DFT results

PBE0@PBE predicts that a two-dimensional (2D) nanosheet of Sb4SSeTe4 in Cm (number of layers: 2) (remark: doubtful) has an ionization energy of 5.83 eV. PBE gives the (001) surface of open-framework Si (Si24) in Cmcm (6.3 Å film, hydrogen-capped) an ionization energy of 4.52 eV. PBE gives the (010) surface of InGa2Al2As5 in Cm (8.2 Å film) an ionization energy of 5.13 eV. PBEsol gives a (11-20)-oriented ScZnInO4 surface in R3m (6.8-Å-thick slab) an ionization energy of 5.48 eV. PBEsol gives a (11-20)-oriented InBP2 surface in R3m (3.6-Å-thick slab) an ionization energy of 5.41 eV. r2SCAN gives the (110) surface of zinc-blende AlAs in F-43m (8.1 Å film) an ionization energy of 5.66 eV. When AlAs (F-43m) is measured, the ionisation energy is 6 eV. HSE06 gives a (110)-oriented ordered Sn0.5Ge0.5Te surface in P4/mmm (9.2-Å-thick slab) (remark: doubtful: the step to a band edge, which was taken from another method's bands, may not hold here) an ionization energy of 4.18 eV. PBE gives the (11-20) surface of Cd5S3Se2 in R3m (8.5 Å film) an ionization energy of 5.89 eV. revPBE gives a two-dimensional (2D) nanosheet of WSSe in Cm (number of layers: 3) (remark: doubtful) an ionization energy of 4.90 eV. PBEsol predicts that the (11-20) surface of Cs2SnF6 in P-3m1 (9.4 Å film) has an ionization energy of 8.05 eV. SCAN predicts that a (001)-oriented pyrite platinum diphosphide surface (5.7-Å-thick slab) has an ionization energy of 5.62 eV. PBE+D3(BJ) predicts that a two-dimensional (2D) nanosheet of tetragonal bismuth oxychloride (number of layers: 2) has an ionization energy of 7.47 eV.